{"formula": "gas-phase dissociative ionization e⁻ + AsH2(NEt2) → AsH2⁺ + NEt2 + 2 e⁻", "xc": "r²SCAN-D4//ωB97X-D3(BJ)", "remark": "not checked against measurements", "thermochemical threshold energy at 0 K [eV]": 11.62}
{"formula": "diamond cubic Si", "sg": "Fd-3m", "case": "Ga_Si-C_i pair, charge 0, spin 1/2, about C2v symmetry, nucleus: Ga with 1 C at 1.92 Å and 2 Si at 2.32 Å, part of the defect, 1.92 Å from the atom with the most spin", "xc": "r²SCAN on HSE06 geometries", "remark": "the isotropic part lacks core polarization; in a test radical the isotropic part was over 25% off the all-electron value", "isotropic ⁶⁹Ga hyperfine coupling a [MHz]": -79.8, "axial ⁶⁹Ga hyperfine coupling b (A∥ = a + 2b) [MHz]": 0.11}
{"formula": "sapphire (Al2O3)", "case": "Ru_Al, M_tot = 1 μ_B at q = 0, M_tot = 0 μ_B at q = -1", "xc": "DFT-HSE06", "mass-weighted displacement ΔQ between the charge states (0/-1) [amu^½ Å]": 1.02, "largest displacement of an atom between the charge states (0/-1) [Å]": 0.07}
{"formula": "D03 LaMg3", "case": "r2SCAN-optimized geometry", "xc": "DFT-r2SCAN", "product ρλ of resistivity and mean free path (constant mean free path) [×10⁻¹⁶ Ω m²]": 17.4}
{"formula": "the gas-phase reaction Al(NiPr2)3 → AlH(NiPr2)2 + iPrN=CMe2", "xc": "r²SCAN-D4//PBE0-D3(BJ)", "remark": "not checked against measurements", "reaction enthalpy at 298 K [kJ/mol]": 122.1}
{"formula": "low-density a-InGaZnO4 (ρ = 5.24 g/cm³)", "case": "Ga atom (bonded to 4 O; 3.80 Å from the defect) at interstitial H (charge -1; as H on metal; nearest metals Zn at 1.7 Å, Zn at 1.8 Å, In at 3.1 Å, In at 3.4 Å and Zn at 3.7 Å)", "xc": "LAK on r²SCAN geometries", "remark": "such values missed their lab check; a learned potential made the glass; the structure isn't a minimum in HSE06; usually not the lowest form at this charge; includes a lasting rearrangement of the glass", "quadrupole coupling C_Q of ⁷¹Ga [MHz]": -12.6}
{"formula": "gas-phase ion-pair formation e⁻ + Hf(tBu)(OMe)3 → Hf(tBu)(OMe)2⁺ + OCH3⁻ + e⁻", "xc": "B2GP-PLYP-D3(BJ)//ωB97X-D3(BJ)", "remark": "not checked against measurements", "thermochemical threshold energy at 0 K [eV]": 9.36}
{"formula": "aqueous conversion of [CeF2(H2O)6]⁺ (dodecahedral, doublet) to [CeF2(H2O)4]⁺ (octahedral, doublet)", "case": "water in the balanced reaction taken as liquid", "xc": "r²SCAN-D4/SMD//B3LYP-D4 with no outer waters", "remark": "not checked against measurements; Ce's f orbital was held fixed, which can move it by several kJ/mol", "standard Gibbs energy change at 25 °C [kJ/mol]": 2.3}